formula; symmetry; functional; result
monoclinic KSnH; P21/m; r2SCAN + spin-orbit coupling; "VB spin splitting 0.00 meV; valence-band spin-splitting constant 0.00 eV Å; spin-orbit-induced spin splitting in the conduction band 0.00 meV; conduction-band spin-splitting coefficient α 0.00 eV Å"
trigonal ZrCl; P-3m1; r2SCAN+rVV10; mean ε2 over 800–2500 nm (interband only, no Drude term) 11